crystal & symmetry & system & method & remark & result \\
\hline
m-hafnium oxide & - & Si substituting for Hf paired with Nb substituting for Hf, charge 0, spin 1/2, about C1 symmetry, nucleus: Hf with 7 O at 2.05 to 2.25 Å, 3.42 Å from the atom with the most spin & HSE06 hybrid DFT & - & spin-up minus spin-down electron count in the atom's Voronoi cell 0.006 electrons; atomic d spin population ρ$_{d}$ (PAW sphere) 0.006 electrons \\
c-silicon & - & Cl interstitial defect paired with a substitutional Se dopant, charge 0, spin 1/2, about Cs symmetry, nucleus: Si with 1 Cl at 2.06 Å and 3 Si at 2.32 to 2.33 Å, 4.76 Å from the atom with the most spin & HSE06 hybrid DFT & probably depends on the cell's size; sensitive to the k-mesh & spin-up minus spin-down electron count in the atom's Voronoi cell 0.016 electrons; atomic s spin population ρ$_{s}$ (PAW sphere) 0.002 electrons; p-orbital spin population in the atom's PAW sphere 0.001 electrons; atomic d spin population ρ$_{d}$ (PAW sphere) 0.001 electrons \\
zincblende gallium arsenide & F$\bar{4}$3m & vacancy on the Ga sublattice paired with Se substituting for As, charge 0, spin 1, about Cs symmetry, nucleus: Ga with 4 As at 2.46 to 2.48 Å, 4.52 Å from the atom with the most spin, mean of 2 alike & r2SCAN on HSE06 geometries & the ground state is unsure & spin-up minus spin-down electron count in the atom's Voronoi cell 0.030 electrons \\
rutile SnO2 & P42/mnm & Pd on Sn's site, charge +1, spin 1/2, about C2v symmetry, nucleus: Pd with 6 O at 1.95 to 2.00 Å, part of the defect, 1.95 Å from the atom with the most spin & HSE06 hybrid DFT & - & spin-up minus spin-down electron count in the atom's Voronoi cell 0.143 electrons; atomic s spin population ρ$_{s}$ (PAW sphere) -0.001 electrons; p-orbital spin population in the atom's PAW sphere -0.003 electrons; atomic d spin population ρ$_{d}$ (PAW sphere) 0.146 electrons \\
monoclinic zirconia & P2$_{1}$/c & Os substituting for Zr, charge 0, spin 1, about C1 symmetry, nucleus: Os with 6 O at 1.92 to 2.15 Å, part of the defect and with the most spin & r2SCAN on HSE06 geometries & - & spin-up minus spin-down electron count in the atom's Voronoi cell 1.464 electrons \\
tetragonal strontium titanate & I4/mcm & vanadium substituting for Ti, charge -1, spin 1, about C1 symmetry, nucleus: Ti with 6 O at 1.85 to 2.04 Å, 3.87 Å from the atom with the most spin & DD-PBE0 on HSE06 geometries & some of the distortion may be the host's own & spin-up minus spin-down electron count in the atom's Voronoi cell 0.035 electrons \\
HZO & Pc & C substituting for O paired with Al substituting for Hf, polar orthorhombic phase, Hf and Zr in alternate (001) planes, charge 0, spin 1/2, on the O site with 2 Hf and 1 Zr at a mean 2.11 Å, about C1 symmetry, nucleus: C with 1 O at 1.47 Å, 1 Al at 1.93 Å and 1 Zr at 2.31 Å, part of the defect and with the most spin & r2SCAN on HSE06 geometries & - & spin-up minus spin-down electron count in the atom's Voronoi cell 0.748 electrons \\
4H-silicon carbide & - & Pt substituting for Si, 4H polytype, charge -1, spin 3/2, on the hexagonal site of Si, about C3v symmetry, nucleus: Si with 4 C at 1.84 to 1.90 Å, 3.09 Å from the atom with the most spin, mean of 6 alike & HSE06 hybrid DFT & - & spin-up minus spin-down electron count in the atom's Voronoi cell 0.031 electrons; atomic d spin population ρ$_{d}$ (PAW sphere) 0.011 electrons \\
alpha-Al2O3 & R-3c & vanadium (V, which isn't a vacancy) on Al's site, charge -1, spin 3/2, about C3 symmetry, nucleus: V with 6 O at 2.03 to 2.08 Å, part of the defect and with the most spin & HSE06 hybrid DFT & - & spin-up minus spin-down electron count in the atom's Voronoi cell 2.650 electrons; atomic s spin population ρ$_{s}$ (PAW sphere) 0.014 electrons; p-orbital spin population in the atom's PAW sphere 0.020 electrons; atomic d spin population ρ$_{d}$ (PAW sphere) 2.607 electrons \\
α-quartz SiO2 & P3221 & Ir on Si's site, charge -1, spin 1, about C2 symmetry, nucleus: Si with 4 O at 1.60 to 1.62 Å, 3.03 Å from the atom with the most spin, mean of 2 alike & r2SCAN on HSE06 geometries & - & spin-up minus spin-down electron count in the atom's Voronoi cell 0.002 electrons \\
hexagonal lanthanum oxide & P$\bar{3}$m1 & Sn substituting for La, charge 0, spin 1/2, about C3v symmetry, nucleus: La with 7 O at 2.40 to 2.74 Å, 5.63 Å from the atom with the most spin, mean of 3 alike & DD-PBE0 on HSE06 geometries & this charge is never the stable one & spin-up minus spin-down electron count in the atom's Voronoi cell 0.002 electrons \\
α-gallium nitride & - & Re substituting for Ga, charge +3, spin 1/2, about Cs symmetry, nucleus: Re with 4 N at 1.86 to 1.88 Å, part of the defect and with the most spin & PBEsol on HSE06 geometries & - & spin-up minus spin-down electron count in the atom's Voronoi cell 0.575 electrons \\
beta-Ga2O3 & C2/m & Ag on Ga's site, charge 0, spin 1, on the Ga site with 6 O at a mean 2.00 Å, about Cs symmetry, nucleus: Ag with 6 O at 2.08 to 2.18 Å, part of the defect and with the most spin & HSE06 hybrid DFT & - & spin-up minus spin-down electron count in the atom's Voronoi cell 0.854 electrons; atomic s spin population ρ$_{s}$ (PAW sphere) -0.010 electrons; p-orbital spin population in the atom's PAW sphere -0.010 electrons; atomic d spin population ρ$_{d}$ (PAW sphere) 0.896 electrons; f-electron spin density integrated over the atomic PAW sphere -0.001 electrons \\
wurtzite aluminum nitride & - & Si substituting for Al paired with S substituting for N, charge +1, spin 1/2, about Cs symmetry, nucleus: Al with 4 N at 1.89 to 1.93 Å, 3.28 Å from the atom with the most spin & HSE06 hybrid DFT & - & spin-up minus spin-down electron count in the atom's Voronoi cell 0.017 electrons; atomic s spin population ρ$_{s}$ (PAW sphere) 0.006 electrons; p-orbital spin population in the atom's PAW sphere 0.006 electrons; atomic d spin population ρ$_{d}$ (PAW sphere) 0.001 electrons \\
diamond-cubic germanium & Fd$\bar{3}$m & H interstitial defect paired with a substitutional Sn dopant, at the measured lattice, charge 0, spin 1/2, about C3v symmetry, nucleus: Ge with 4 Ge at 2.45 Å, 4.11 Å from the atom with the most spin, mean of 3 alike & PBEsol on HSE06 geometries & this charge is never the stable one; not a gapped ground state in this method; sensitive to the k-mesh & spin-up minus spin-down electron count in the atom's Voronoi cell 0.011 electrons \\
diamond (carbon) & - & substitutional Pd dopant, charge +1, spin 1/2, about C3v symmetry, nucleus: Pd with 12 C at 1.85 to 2.56 Å, part of the defect, 1.86 Å from the atom with the most spin & r2SCAN on HSE06 geometries & - & spin-up minus spin-down electron count in the atom's Voronoi cell 0.195 electrons \\
zincblende SiGe & F$\bar{4}$3m & Ir substituting for Si, an ordered alloy, charge 0, spin 1/2, about C3v symmetry, nucleus: Ir with 4 Ge at 2.38 to 2.39 Å, part of the defect and with the most spin & r2SCAN on HSE06 geometries & - & spin-up minus spin-down electron count in the atom's Voronoi cell 0.285 electrons \\
beta-silicon nitride & - & Ir interstitial defect, charge 0, spin 1/2, about C1 symmetry, nucleus: Si with 4 N at 1.72 to 1.77 Å, 2.69 Å from the atom with the most spin & PBEsol on HSE06 geometries & - & spin-up minus spin-down electron count in the atom's Voronoi cell -0.002 electrons \\
bixbyite In2O3 & Ia-3 & N on O's site next to Ti on In's site, charge +1, spin 1/2, on the In site with 6 O at a mean 2.19 Å, about C1 symmetry, nucleus: Ti with 5 O at 1.90 to 2.19 Å and 1 N at 2.02 Å, part of the defect, 2.02 Å from the atom with the most spin & PBEsol on HSE06 geometries & this charge is never the stable one & spin-up minus spin-down electron count in the atom's Voronoi cell -0.020 electrons \\
h-BN & P63/mmc & Al on B's site next to Si on B's site, at the measured lattice, charge 0, spin 1/2, about C1 symmetry, nucleus: Si with 3 N at 1.68 to 1.71 Å, part of the defect and with the most spin & r2SCAN on HSE06 geometries & - & spin-up minus spin-down electron count in the atom's Voronoi cell 0.584 electrons \\
bixbyite yttrium oxide & - & vacancy on the O sublattice paired with Ca substituting for Y, charge 0, spin 1/2, on the Y site with 6 O at a mean 2.28 Å, about C1 symmetry, nucleus: Y with 5 O at 2.22 to 2.30 Å, with the most spin & HSE06 hybrid DFT & - & spin-up minus spin-down electron count in the atom's Voronoi cell 0.230 electrons; atomic s spin population ρ$_{s}$ (PAW sphere) 0.014 electrons; p-orbital spin population in the atom's PAW sphere 0.044 electrons; atomic d spin population ρ$_{d}$ (PAW sphere) 0.043 electrons; f-electron spin density integrated over the atomic PAW sphere 0.003 electrons \\